Simulation summary

HSE06-D3(BJ)//r2SCAN+rVV10 gives the reaction [C5H9O2]* + Ru(tmm)(CO)3 → [C5H9O2]Ru(tmm)(CO)2* + CO (Ru(tmm)(CO)3 = tricarbonyl(trimethylenemethane)ruthenium) at a full inhibitor layer of pivalic acid (bound by tBuCOOH + OH* → C5H9O2* + H2O; 0.7 per nm²) on amorphous SiO$_{2}$ with a methylated surface, used as a model of SiOCH, having 2.8 Si-CH$_{3}$ and 1.4 OH per square nanometer (1.45 nm² cell) (remark: not checked against measurements; one patch of a glass that a learned potential made; the slab may have a lower form) an energy of the adsorbed products relative to the separated reactants of 1.36 eV and a ΔE, separated reactants → separated products of 1.37 eV. rev-vdW-DF2 gives the RuH$_{2}$_ads → RuH_ads + H_ads step on the Ru/Si-terminated surface of CsCl-type RuSi(110) (remark: this method puts whole depositions too far uphill) a ΔE of reaction with adsorbates at infinite separation of 0.40 eV. optB88-vdW//rev-vdW-DF2 gives the reaction RuO(dmpd)* → RuO* + dmpd* on Ru(0001) (dmpd: 2,4-dimethylpentadienyl) (remark: this method puts whole depositions too far uphill) a ΔE of reaction with adsorbates at infinite separation of 0.06 eV. optB88-vdW//rev-vdW-DF2 gives AlCp(CH3CH(CH2)CH3)2(ad) → Al(CH3CH(CH2)CH3)2(ad) + Cp(ad) on RhAl(110) (Al/Rh-terminated) (remark: this method puts whole depositions too far uphill) a ΔE of reaction with adsorbates at infinite separation of -0.37 eV. HSE06-D3(BJ)//r2SCAN+rVV10 predicts that the reaction O-H* + MoCl5 → O-MoCl4* + HCl at a full inhibitor layer of 1-octanethiol (bound by OctSH + OH* → C8H17S* + H2O; 4.5 per nm²) on amorphous Al$_{2}$O$_{3}$ surface with an OH density of 7.2 nm⁻² (1.11 nm² cell) (remark: not checked against measurements; its electronic state is in doubt; one patch of a glass that a learned potential made; the separated products may be too high; the slab has a lower form) has a ΔE, separated reactants → separated products of 0.35 eV. RPBE//rev-vdW-DF2 predicts that the reaction HCl* → Cl* + H* on Si-terminated TiSi(210) (axes b < c < a) (remark: not checked against measurements) has a ΔE of reaction with adsorbates at infinite separation of -1.12 eV. r2SCAN+rVV10 predicts that the etch step *MoOCl2 + *Cl → MoOCl3(g) (the Mo is an adatom, and takes Cl from the terrace) on Mo(110) with 3.6 Cl/nm² on the terrace (1.12 nm² cell) (remark: not checked against measurements; the product is barely a minimum) has a surface reaction energy before product desorption of 0.72 eV. r2SCAN+rVV10 predicts that the reaction GeCl4 → GeCl3* + Cl* on H-terminated Ge(100)-(2×1), one H per surface dimer atom (1.28 nm² cell) (remark: not checked against measurements) has an energy of the adsorbed products relative to the separated reactants of -0.71 eV. r2SCAN+rVV10//rev-vdW-DF2 predicts that the conversion of surface-bound SiH$_{4}$ to surface-bound SiH$_{3}$ and one H adatom on Rh(111) with acac preadsorbed at an areal density of 1.3 nm⁻² (1.57 nm² cell, acac: acetylacetonate) (remark: not checked against measurements; it may split as it lands; a bond is so stretched that an adsorbate may be little more than its pieces; an adsorbed state may be short-lived; the slab's lower magnetic state isn't used) has a ΔE of reaction with adsorbates at infinite separation of -2.99 eV. RPBE//rev-vdW-DF2 gives the reaction SiF2* → SiF* + F* on Ir(111) (remark: not checked against measurements) a ΔE of reaction with adsorbates at infinite separation of 1.25 eV. ωB97M-V//r2SCAN+rVV10 predicts that the reaction BH3(g) + H* → BH2* + H2(g) (exchange with a surface group; the two bonds swap partners) at a surface Ge atom next to Ge on (2×1) phase of H-covered Si(001) (2.36 nm² cell) (remark: not checked against measurements) has an energy of reaction between isolated reactants and isolated products of -0.03 eV. rev-vdW-DF2//r2SCAN+rVV10 gives the reaction BuSH → SBu* + H* (by S-H scission; BuSH = butanethiol) on hydroxylated wurtzite ZnO(0001) (5.6 bridging OH/nm²) (1.08 nm² cell) (remark: not checked against measurements; other bonds change too; the polar slab has an unscreened field) an energy of the adsorbed products relative to the separated reactants of -1.78 eV. r2SCAN on r2SCAN+rVV10 geometries gives the reaction Si-O + HF → Si-F + H-O of one molecule with one Si-O bond in borosilicate glass with an atomic ratio B:Si = 4:15 (modeled as Si$_{30}$B$_{8}$O$_{72}$) (at one 1.61 Å bond picked as typical, with the attacked Si bonded to 4 O, and the leaving O to 2 Si at an angle of 148° to the bond) (remark: the same calculation in r2SCAN+rVV10 missed its lab check on reaction energies; the glass is a bond-switching model) an energy of reaction from the separated gas molecule and glass, negative when energetically favored of 0.37 eV. HSE06-D3(BJ)//r2SCAN+rVV10 gives the etch step (*Si)3SiBr + Br2(g) → (*Si)2SiBr2 + *SiBr (Br2 breaking the Si-Si back bond) on Si(111), with one H on each top Si atom (1.15 nm² cell) (remark: not checked against measurements; a ligand bridges two atoms, which the equation doesn't show; other bonds change too) an E$_{rxn}$ (product minus isolated reactants) of 0.95 eV. r2SCAN+rVV10 predicts that the reaction Si-C + HF → Si-F + H-C of one molecule with one Si-C bond in carbon-bridged OSG (SiCOH) with bridging CH$_{2}$:O = 1:3 (model Si$_{32}$C$_{16}$O$_{48}$H$_{32}$) (at one 1.87 Å bond picked for a low product, with the attacked Si bonded to 2 O and 2 C, and the leaving C to 2 H and 2 Si at angles of 107°, 111° and 116° to the bond) (remark: this method missed its lab check on reaction energies; the glass is a bond-switching model) has an energy of reaction from the separated gas molecule and glass, negative when energetically favored of -1.72 eV. RPBE//r2SCAN+rVV10 predicts that the etch step *Al + *NH2 + HF(g) + HF(g) → *Al-F + HF(g) + NH3(g) (HF turning NH2 into NH3, with a second HF as the proton's relay) on AlN(10$\bar{1}$0) with all top-layer Al and N atoms singly terminated by NH$_{2}$ and H, respectively (0.93 nm² cell) (remark: not checked against measurements) has an E(separated products) − E(separated reactants) of -1.57 eV, a relative energy of the adsorbed product state (separated reactants = 0) of -0.53 eV and a total desorption energy of the two gaseous products of -1.04 eV.